Simulation summary

Calculations on the Hf_Si-Zr_Si complex in low quartz (O2Si) (charge -1, spin 1/2, about C1 symmetry, nucleus: Si with 4 O at 1.58 to 1.63 Å, 5.16 Å from the atom with the most spin) with r²SCAN on HSE06 geometries (remark: a lower, rearranged state exists; the isotropic part lacks core polarization) yield a ²⁹Si isotropic hf coupling (Axx + Ayy + Azz)/3 of -12.3 MHz and an anisotropic part b of the silicon-29 hyperfine interaction (where A∥ = a + 2b) of -0.79 MHz. With r²SCAN ΔSCF on r²SCAN+rVV10 geometries, we obtain for a surface O atom (bonded to H and 2 Ti; 1.2 Å below the adsorbate-free surface's top heavy atom) beside intact adsorbed Hf(OMe)4 on hydroxylated anatase TiO2(001) at a terminal OH coverage of 4.7 nm⁻² (0.78 nm⁻² coverage) (remark: its lab check passed, but had no case like this; the real surface's full reconstruction is left out) a binding energy Eb of the oxygen 1s level with respect to the vacuum level of the surface without adsorbates (calibrated to one measured line) of 536.84 eV, a ΔEB(O 1s) relative to the substrate line of 1.19 eV, an initial-state O 1s chemical shift referenced to the substrate signal of 0.02 eV and a final-state relaxation term in BE(O 1s) − BE(substrate O 1s) of 1.17 eV. With rev-vdW-DF2, we obtain for the band of the Si-N stretch of NH bonded to Hf and Si (mixed with the twist of NH2 bonded to Hf and Si; one mode per cell) at the reacting site after the step N-H* + N-Hf(NH2)3* → (N)2Hf(NH2)2* + NH3 (earlier: HfCl4 binds at N-H and loses Cl as HCl, then NH3 replaces the grafted group's Cl with NH2, releasing HCl (three times)) on β-Si3N4(0001) functionalized with NH2 at 6.0/nm² and NH at 6.0/nm² (A_cell = 1.5 nm²) (remark: such values missed their lab check in r2SCAN+rVV10; the product may have lower forms) a wave number (harmonic) of 865 1/cm. Calculations on V at the coincidence-site interface joining Mo(001) to TiN(001) (0.79 nm² of interface per solute atom, surface cell ratio 8:9, relative rotation 45°, residual TiN strain -0.7% / -0.7%) with DFT (PBEsol) (remark: the same calculation in r2SCAN missed its lab check; an idealized interface, with no sites tried inside the TiN) yield a change in ideal work of separation per segregant atom, Rice-Wang thermodynamic model, segregant on the TiN fracture surface (negative if embrittling) of 3.88 eV. With LAK on r²SCAN geometries, we obtain for an O atom (bonded to 1 In, 1 Ga and 1 Zn; 3.03 Å from the defect) at interstitial H (charge -1; as a hydroxyl; nearest metals Ga at 2.4 Å, Ga at 2.4 Å, Zn at 2.6 Å, Ga at 3.2 Å and Ga at 3.3 Å) in a-InGaZnO4 model prepared by cooling at 3 K/ps (remark: such values missed their lab check; a learned potential made the glass; it may ionize in a larger cell; metals trap two of the electrons, and in HSE06 such forms are almost never as stable as charge +1) a ¹⁷O C_Q of 4.63 MHz. Calculations on outward migration of nitrogen at the Ni/Si-terminated (010) surface of NiSi (lattice parameters b < a < c, adsorbed N at 5.2 atoms/nm² (3 per cell), the weakest-bound one taken from its lowest-energy site up to 2.15 Å deep to its lowest-energy surface site, others left on the surface) with r²SCAN+rVV10 + harmonic transition-state theory on rescaled rev-vdW-DF2 geometries and vibrations (remark: not checked against measurements) yield a log10 k (k in s⁻¹) at 200 °C of 11.3, a log10 k (k in s⁻¹) at 300 °C of 11.7 and a log10 k (k in s⁻¹) at 400 °C of 11.9. Calculations on interstitial Au in zinc-blende GaSb [F-43m] with hybrid DFT (HSE06) (remark: an unsure finite-size correction; a lower state may be missing; spin-orbit coupling matters here, and is left out; less sure for a partly filled d or f shell; this method missed its lab check) yield a transition level ε(+/0) measured from the VBM of 0.84 eV and a transition level ε(+/0) measured down from the CBM of 0.04 eV. Calculations on the reaction Ru(dmbd)(CO)3* → Ru(dmbd)(CO)2* + CO* on Ru(0001) precovered with 7.5 CO per nm² (1.59 nm² cell, dmbd: 2,3-dimethylbutadiene) with optB88-vdW//rev-vdW-DF2 (remark: the same calculation in rev-vdW-DF2 missed its lab check on clean surfaces' barriers) yield an Ea from the adsorbed reactant of 0.16 eV, a saddle-point energy with respect to the gaseous reactant of -2.94 eV and a ΔEa,app (covered − clean), with gas-phase reference states of 0.42 eV. With LAK on r²SCAN geometries, we obtain for a Ga atom (bonded to 5 O at 1.88 to 2.06 Å) in amorphous In-Ga-Zn-O (In:Ga:Zn = 3:1:1) (quenched sample no. 5, free of defects) (remark: such values missed their lab check; a learned potential made the glass) a ⁷¹Ga quadrupolar coupling constant C_Q of -12.5 MHz. With HISS, we obtain for In on Al's site near the interface of amorphous Al2O3 on amorphous InGa3Zn2O8 (2.3 Å into the amorphous Al2O3 from interface 2, at a site bonded to 4 O) (remark: one site in one model; shallow levels aren't counted) a stable charge state at the VBM of amorphous InGa3Zn2O8 of 2 e and a q at EF = E_CBM of amorphous InGa3Zn2O8 of 0.00 e. Calculations on the reaction Al(N(CH3)2)3* → Al(N(CH3)2)2* + N(CH3)2* on Al/Ni-terminated NiAl(110) precovered with 2.4 dmap per nm² (1.64 nm² cell, dmap: 1-dimethylamino-2-propoxide) with harmonic transition-state theory on RPBE//rev-vdW-DF2 (remark: the layer has a lower arrangement that the search missed; the surface itself rearranges; the layer rearranges into a higher form than its reference, and a lower one may exist; any barrier to entering the layer is left out; may be too fast, as any rise to the separated fragments isn't counted) yield a log10 of the reactive sticking coefficient at 300 °C, neglecting site blocking by the layer of -27.8. Calculations on an O atom (bonded to 3 Ga; 3.42 Å from the defect) at an O vacancy holding one H (charge -1; as H on metal; the missing O was bonded to 3 Ga and 1 Zn; nearest metals Ga at 1.6 Å, Ga at 1.7 Å, Ga at 2.3 Å, Zn at 2.6 Å and Ga at 3.4 Å) in amorphous Ga-Zn mixed oxide with a molar Ga-to-Zn ratio of 5:1 with DFT (r2SCAN) (remark: such values missed their lab check; a learned potential made the glass; metals trap two of the electrons) yield a ¹⁷O C_Q of 5.05 MHz and an EFG asymmetry parameter η of 0.87. Calculations on an O vacancy with added 2 F near the interface of amorphous La2O3 on amorphous SiO2 (1.8 Å into the amorphous La2O3 from interface 1) with HISS (remark: one site in one model; the defect moves or rebonds away from this site; a lower structure may be missing; includes a wider rearrangement of the stack; not checked against measurements) yield an Eb relative to 2 free F atoms (positive if bound), at fixed charge q = +2 of 8.86 eV, a total detachment energy of 2 F to free atoms, Fermi level at the valence band edge of amorphous La2O3 of 8.86 eV and an EB (positive = exothermic binding) from 2 atomic F, midgap EF in a-La2O3 of 10.00 eV. Calculations on the band of the bend of SiH bonded to two Ge and Si (the lower in wavenumber of 2 such; one mode per cell) at the reacting site before the step Cl* + H* → HCl(g) (at neighbouring atoms of two dimers in one row (Si-Cl and Si-H)) on otherwise clean Si0.25Ge0.75(001)-2×1 (A_cell = 2.5 nm²) with r²SCAN+rVV10 (remark: not checked against measurements) yield an integrated IR absorption intensity per cell, polarised along the surface normal of 0.0 km/mol. With LC-ωPBE-D3(BJ)/SMD//B3LYP-D4, we obtain for the Ge-Ge bond of the germanium cluster model Ge(OH)3-GeH3 undergoing oxidation by peroxyacetic acid plus HF in aqueous solution (3 more explicit waters, c(etchant) = 1 mol/L, etchant preassembled, oxidation in multiple steps) (remark: this method missed its lab check) an Int3 adduct free energy vs. free reactants (25 °C) of 57.4 kJ mol⁻¹, a Gibbs energy of the fourth transition state relative to the separated reactants (Ge-O forms, Ge-Ge breaks, O-O breaks and H transfer, 25 °C) of 123.3 kJ/mol and a free energy of the product complex with respect to the isolated reactants at 25 °C of -363.9 kJ mol⁻¹. With DFT-LDA, we obtain for tetragonal (P42/nmc) Hf0.5Zr0.5O2 with Ti on 12.5% of the cation sites (clamped to the polar phase's (111) plane at -2% biaxial strain, in its own lowest orientation, one quasi-random Hf14Zr14Ti4O64 cell) (remark: not checked against measurements; the tetragonal cell is distorted, and is tetragonal only on average) a shortest pseudocubic lattice parameter of 4.995 Å, an intermediate edge length of the pseudocubic cell of 5.005 Å and a largest pseudocubic lattice parameter of 5.128 Å.